According to HSE06 (partly with r2SCAN force constants) + T-matrix and Boltzmann transport, a Li interstitial (Liᵢ) in cubic diamond (C) (charge +1, no free-carrier scattering, 1e20 defects/cm³) (remark: the same calculation in r2SCAN missed its lab check on dopants that give free carriers; from a small supercell, whose images affect the defect strongly) has a κ_L (300 K, boundary MFP 20 nm) of 70.7 W/m-K, a κ_L (300 K, boundary MFP 100 nm) of 236 W/m-K and a κ_L (300 K, boundary MFP 1000 nm) of 705 W/m-K.
According to PBEsol (partly with r2SCAN force constants) + T-matrix and Boltzmann transport, Sc at the Si position (ScSi) in 4H-SiC (4H polytype, quasi-cubic (k) Si site, charge -1, no free-carrier scattering, 1e20 defects/cm³, averaged over directions) (remark: the same calculation in r2SCAN missed its lab check on dopants that give free carriers; the defect's scattering is probably a little low; from a small supercell, whose images affect the defect strongly) has a κ_L (300 K, boundary MFP 20 nm) of 25.3 W/m-K, a κ_L (300 K, boundary MFP 100 nm) of 54.6 W/m-K and a κ_L (300 K, boundary MFP 1000 nm) of 99.1 W/m-K.
At the r2SCAN + T-matrix and Boltzmann transport level, Cr on Al's site in wurtzite AlN [P63mc] (charge +1, 2 unpaired electrons, no free-carrier scattering, averaged over directions) (remark: this method missed its lab check on dopants that give free carriers; the defect's scattering is probably a little low; leaves out scattering by the defect's spin or reorientation) shows a lattice thermal conductivity at 300 K for a defect concentration of 1 × 10¹⁷ cm⁻³ of 344 W/m-K, a phonon thermal conductivity at 300 K and a defect density of 1 × 10¹⁸ cm⁻³ of 341 W/m-K, a k_L (300 K, defect conc. 1e19 cm⁻³) of 314 W/m-K, a phonon thermal conductivity at 300 K and a defect density of 1 × 10²⁰ cm⁻³ of 210 W/m-K and a phonon thermal conductivity at 300 K and a defect density of 1 × 10²¹ cm⁻³ of 88.9 W/m-K.
At the r2SCAN + T-matrix and Boltzmann transport level, Fe at the Mg position (FeMg) in MgO (charge +1, 5 unpaired electrons, no free-carrier scattering, 1e20 defects/cm³) (remark: this method missed its lab check on dopants that give free carriers; the defect's scattering is probably a little low; leaves out scattering by the defect's spin or reorientation) shows a lattice thermal conductivity at 300 K with defect scattering from force-constant changes only of 50.8 W/m-K.
According to r2SCAN + T-matrix and Boltzmann transport, S at the O position (SO) in bixbyite In₂O₃ (neutral, 1e20 defects/cm³) (remark: this method missed its lab check) has a κ_L (300 K, boundary MFP 20 nm) of 3.51 W/m-K, a κ_L (300 K, boundary MFP 100 nm) of 5.73 W/m-K and a κ_L (300 K, boundary MFP 1000 nm) of 9.62 W/m-K.
At the HSE06 (partly with r2SCAN force constants) + T-matrix and Boltzmann transport level, N at the O position (NO) in alpha-Al₂O₃ (charge -1, no free-carrier scattering, 1e20 defects/cm³, averaged over directions) (remark: the same calculation in r2SCAN missed its lab check on dopants that give free carriers) shows a lattice thermal conductivity at 300 K with defect scattering from the mass difference only of 37.3 W/m-K.
According to r2SCAN + T-matrix and Boltzmann transport, Ni at the Sn position (NiSn) in rutile SnO₂ [P4₂/mnm, #136] (neutral, 1e20 defects/cm³, averaged over directions) (remark: this method missed its lab check) has a κ_L (300 K, boundary MFP 20 nm) of 10.5 W/m-K, a κ_L (300 K, boundary MFP 100 nm) of 19.3 W/m-K and a κ_L (300 K, boundary MFP 1000 nm) of 30.5 W/m-K.
According to PBEsol (partly with r2SCAN force constants) + T-matrix and Boltzmann transport, H at the P position (HP) in zinc-blende BP [F-43m, #216] (neutral, H relaxed off the site, 1e20 defects/cm³) (remark: the same calculation in r2SCAN missed its lab check; from a small supercell, whose images affect the defect strongly) has a κ_L (300 K, boundary MFP 20 nm) of 23.7 W/m-K, a κ_L (300 K, boundary MFP 100 nm) of 47.3 W/m-K and a κ_L (300 K, boundary MFP 1000 nm) of 80.7 W/m-K.
According to r2SCAN + T-matrix and Boltzmann transport, Ni at the Ga position (NiGa) in monoclinic Ga₂O₃ (octahedral Ga site, charge -1, 2 unpaired electrons, no free-carrier scattering, 1e20 defects/cm³, averaged over directions) (remark: this method missed its lab check on dopants that give free carriers; leaves out scattering by the defect's spin or reorientation) has a lattice thermal conductivity at 300 K with defect scattering from the mass difference only of 18.7 W/m-K.
According to r2SCAN + T-matrix and Boltzmann transport, substitutional Zr (ZrSi) in Si (neutral, Zr relaxed off the site, 1e20 defects/cm³) (remark: this method missed its lab check) has a κ_L (300 K, boundary MFP 20 nm) of 11.6 W/m-K, a κ_L (300 K, boundary MFP 100 nm) of 19.6 W/m-K and a κ_L (300 K, boundary MFP 1000 nm) of 29.1 W/m-K.
According to PBEsol (partly with r2SCAN force constants) + T-matrix and Boltzmann transport, Au at the Ga position (AuGa) in ZnInGaO₄ [R3m, #160] (ordered model, neutral, averaged over directions) (remark: the same calculation in r2SCAN missed its lab check; the real, disordered material conducts heat much less well) has a lattice thermal conductivity at 300 K for a defect concentration of 1 × 10¹⁷ cm⁻³ of 23.2 W/m-K, a phonon thermal conductivity at 300 K and a defect density of 1 × 10¹⁸ cm⁻³ of 23.0 W/m-K, a k_L (300 K, defect conc. 1e19 cm⁻³) of 21.6 W/m-K, a phonon thermal conductivity at 300 K and a defect density of 1 × 10²⁰ cm⁻³ of 16.0 W/m-K and a phonon thermal conductivity at 300 K and a defect density of 1 × 10²¹ cm⁻³ of 8.06 W/m-K.
According to r2SCAN + T-matrix and Boltzmann transport, Zn at the Ga position (ZnGa) in GaN (charge -1, no free-carrier scattering, 1e20 defects/cm³) (remark: this method missed its lab check on dopants that give free carriers; the defect's scattering is probably a little low) has a phonon thermal conductivity normal to the c-axis at 300 K of 188 W/m-K and a c-axis lattice thermal conductivity κ_L at 300 K of 188 W/m-K.
According to r2SCAN + T-matrix and Boltzmann transport, Sb at the B position (SbB) in cubic BAs (charge +2, no free-carrier scattering, 1e20 defects/cm³) (remark: this method missed its lab check on dopants that give free carriers) has a lattice thermal conductivity at 300 K with defect scattering from the mass difference only of 143 W/m-K and a lattice thermal conductivity at 300 K with defect scattering from force-constant changes only of 197 W/m-K.
At the PBEsol (partly with r2SCAN force constants) + T-matrix and Boltzmann transport level, B at the Ga position (BGa) in GaAs (neutral) (remark: the same calculation in r2SCAN missed its lab check) shows a lattice thermal conductivity at 300 K for a defect concentration of 1 × 10¹⁷ cm⁻³ of 35.9 W/m-K, a phonon thermal conductivity at 300 K and a defect density of 1 × 10¹⁸ cm⁻³ of 35.8 W/m-K, a k_L (300 K, defect conc. 1e19 cm⁻³) of 34.4 W/m-K, a phonon thermal conductivity at 300 K and a defect density of 1 × 10²⁰ cm⁻³ of 26.8 W/m-K and a phonon thermal conductivity at 300 K and a defect density of 1 × 10²¹ cm⁻³ of 13.4 W/m-K.